crystal  space group  functional  result
Ti2Mo2C3  C2/m, no. 12  DFT-r2SCAN  electrons per atom (filled shells, Ti 3d) 2.8; band centre from the Fermi level (filled shells, Ti 3d) -3.19 eV; electrons per atom (filled shells, Mo 4d) 5.0; band centre from the Fermi level (filled shells, Mo 4d) -3.42 eV; electrons per atom (filled shells, C 2p) 3.2; band centre from the Fermi level (filled shells, C 2p) -4.37 eV
CsGaSnS4  P2_1/m, no. 11  r2SCAN+rVV10  electrons per atom (filled shells, Cs 5p) 6.0; band centre from the valence band top (filled shells, Cs 5p) -7.92 eV; electrons per atom (filled shells, Ga 4s) 0.9; band centre from the valence band top (filled shells, Ga 4s) -7.42 eV; electrons per atom (filled shells, Ga 4p) 1.7; electrons per atom (filled shells, Sn 5s) 1.1
Er4(Te4O10)(SO4)4  P-1, no. 2  DFT-r2SCAN  electrons per atom (filled shells, S 3p) 1.2; band centre from the valence band top (filled shells, S 3p) -6.34 eV; electrons per atom (filled shells, O 2p) 4.9; band centre from the valence band top (filled shells, O 2p) -2.58 eV
YAgZn11  C2/m  DFT-r2SCAN  electrons per atom (filled shells, Y 4d) 3.0; band centre from the Fermi level (filled shells, Y 4d) -2.00 eV; electrons per atom (filled shells, Ag 4d) 9.8; band centre from the Fermi level (filled shells, Ag 4d) -5.69 eV; electrons per atom (filled shells, Zn 3d) 10; band centre from the Fermi level (filled shells, Zn 3d) -7.68 eV
C20H30Li2N2O12  P-1, no. 2  r2SCAN+rVV10  electrons per atom (filled shells, H 1s) 0.5; band centre from the valence band top (filled shells, H 1s) -7.00 eV
Yb2Ge  Pnma  DFT-r2SCAN  electrons per atom (filled shells, Ge 4p) 3.1; band centre from the Fermi level (filled shells, Ge 4p) -2.17 eV
Hf5Fe4Zn  P4/mmm, no. 123  DFT-r2SCAN  electrons per atom (filled shells, Hf 5d) 3.2; band centre from the Fermi level (filled shells, Hf 5d) -2.25 eV; electrons per atom (filled shells, Fe 3d) 6.9; band centre from the Fermi level (filled shells, Fe 3d) -1.60 eV; electrons per atom (filled shells, Zn 3d) 9.9; band centre from the Fermi level (filled shells, Zn 3d) -7.39 eV
Cs2PaNp3O12  P-1  r2SCAN+U  electrons per atom (filled shells, Np 6d) 1.6; band centre from the valence band top (filled shells, Np 6d) -3.78 eV; electrons per atom (filled shells, Np 5f) 3.6; band centre from the valence band top (filled shells, Np 5f) -1.85 eV; electrons per atom (filled shells, O 2p) 4.5; band centre from the valence band top (filled shells, O 2p) -2.72 eV
TaTe4  P4/ncc, no. 130  r2SCAN+rVV10  electrons per atom (filled shells, Ta 5d) 4.1; band centre from the Fermi level (filled shells, Ta 5d) -2.90 eV; electrons per atom (filled shells, Te 5s) 1.9; band centre from the Fermi level (filled shells, Te 5s) -11.64 eV; electrons per atom (filled shells, Te 5p) 4.1; band centre from the Fermi level (filled shells, Te 5p) -3.39 eV
CoZn4  I4/m, no. 87  DFT-r2SCAN  electrons per atom (filled shells, Co 3d) 8.1; band centre from the Fermi level (filled shells, Co 3d) -1.94 eV; electrons per atom (filled shells, Zn 3d) 10; band centre from the Fermi level (filled shells, Zn 3d) -7.78 eV
Mg4Co7P6  Im-3m, no. 229  DFT-r2SCAN  electrons per atom (filled shells, Co 3d) 8.1; band centre from the Fermi level (filled shells, Co 3d) -1.98 eV; electrons per atom (filled shells, P 3p) 4.0; band centre from the Fermi level (filled shells, P 3p) -4.90 eV
ordered Hf3In0.5Ga0.5  P4/mmm, no. 123  DFT-r2SCAN  electrons per atom (filled shells, Hf 5d) 3.1; band centre from the Fermi level (filled shells, Hf 5d) -1.68 eV; electrons per atom (filled shells, In 5s) 1.0; band centre from the Fermi level (filled shells, In 5s) -6.61 eV; electrons per atom (filled shells, In 5p) 2.5; band centre from the Fermi level (filled shells, In 5p) -2.78 eV
PdAu7In4  P-1, no. 2  DFT-r2SCAN  electrons per atom (filled shells, Pd 4d) 9.4; band centre from the Fermi level (filled shells, Pd 4d) -3.02 eV; electrons per atom (filled shells, Au 5d) 9.7; band centre from the Fermi level (filled shells, Au 5d) -4.61 eV; electrons per atom (filled shells, In 5s) 1.3; band centre from the Fermi level (filled shells, In 5s) -5.68 eV
BaRhPdSi2  I-4m2  DFT-r2SCAN  electrons per atom (filled shells, Ba 5p) 6.0; band centre from the Fermi level (filled shells, Ba 5p) -13.89 eV; electrons per atom (filled shells, Rh 4d) 8.4; band centre from the Fermi level (filled shells, Rh 4d) -3.31 eV; electrons per atom (filled shells, Pd 4d) 9.2; band centre from the Fermi level (filled shells, Pd 4d) -4.46 eV
ScRh4Zn8  I4/mmm, no. 139  DFT-r2SCAN  electrons per atom (filled shells, Sc 3d) 1.9; band centre from the Fermi level (filled shells, Sc 3d) -2.20 eV; electrons per atom (filled shells, Rh 4d) 8.8; band centre from the Fermi level (filled shells, Rh 4d) -2.51 eV; electrons per atom (filled shells, Zn 3d) 10; band centre from the Fermi level (filled shells, Zn 3d) -7.38 eV
K2RuBr4Cl2  C2/m, no. 12  r2SCAN+rVV10  electrons per atom (filled shells, Cl 3p) 5.4; band centre from the valence band top (filled shells, Cl 3p) -3.05 eV